Simulation summary

* H interstitial in 1:3:2 (In:Ga:Zn) amorphous In-Ga-Zn oxide, H attached to Ga at a distance of 1.55 Å, q = -1, no O closer to H than the one at 2.32 Å: DFT-r2SCAN (remark: a learned potential made the glass; this method's wavenumbers just missed their lab check) highest harmonic wavenumber of H 1950 cm⁻¹, Bader charge of H -0.40 e
* amorphous In-Ga-Zn oxide (In:Ga:Zn = 4:2:3), O atom (bonded to 3 In and 1 Zn at 1.94 to 2.28 Å), defect-free, quenched sample 3: DFT-r2SCAN (remark: such values missed their lab check; a learned potential made the glass) ¹⁷O quadrupolar coupling constant C_Q -1.31 MHz, quadrupolar asymmetry 0.75